First-principles data

HSE06 gives Ba replacing In in indium(III) nitride (remark: this charge state isn't settled) a shortest Ba–N separation, defect charge +1 of 2.48 Å and a Ba off-site displacement, q = +1 of 0.22 Å.